Calculated properties

r2SCAN gives La6Mg23 (Fm-3m) a free-carrier plasma frequency of 2.02 eV, a vF,rms of 2.29 ×10⁵ m/s and a ρ·λ of 30.8 ×10⁻¹⁶ Ω m². r2SCAN gives Sc2AuGe (P21/m, monoclinic) a free-carrier plasma frequency of 3.30 eV, a vF,rms of 3.56 ×10⁵ m/s, a ρ·λ of 17.1 ×10⁻¹⁶ Ω m², a minimum plasma frequency of 2.10 eV, a highest plasma frequency ωp in any direction of 4.76 eV and a ρλ product along the best axis of 8.99 ×10⁻¹⁶ Ω m². r2SCAN predicts that Cu6Zn5Ga (Cmmm, orthorhombic) has a free-carrier plasma frequency of 8.79 eV, a vF,rms of 13.1 ×10⁵ m/s, a ρ·λ of 8.45 ×10⁻¹⁶ Ω m², a minimum plasma frequency of 8.63 eV, a highest plasma frequency ωp in any direction of 9.08 eV and a ρλ product along the best axis of 7.86 ×10⁻¹⁶ Ω m². r2SCAN gives Sc11Ir4 (Fm-3m, cubic) a free-carrier plasma frequency of 1.54 eV, a vF,rms of 1.46 ×10⁵ m/s and a ρ·λ of 33.3 ×10⁻¹⁶ Ω m².